Calculated properties

crystal	symmetry	case	functional	result
Na6CdSn2	#12	-	PBEsol	formation energy -0.2 eV/atom
ZrMnPd6	#123	-	LDA	density of states within about 0.2 eV of the Fermi level 0.643 states/eV per atom; spin polarisation near the Fermi level 22.34 %; shear modulus (Hill average) 82.45 GPa; Young's modulus (Hill average) 218.3 GPa; elastic constant C11 273.2 GPa; elastic constant C12 170.4 GPa
Mg2PdO3	Immm	+6.75% shear strain between [100] and [010]	PBEsol+DMFT	calculated band gap 1.2 eV
HfS2	P-6m2	-	rev-vdW-DF2	volume 23 Å³/atom